Simulation summary

Task: estimate the GGA-PBEsol result for a neutral Si vacancy defect in Au2NpSi2 in I4/mmm (periodic cell with 25 atoms).
Answer: mean radial displacement of the defect's first coordination shell (positive outward) -0.298 angstrom and maximum host-atom displacement Δr_max 0.704 angstrom

Task: estimate the HSE06 hybrid DFT result for the (100) surface of BaRh2Zn2 in I4/mmm (6.7 Å film).
Answer: electron work function 3.46 eV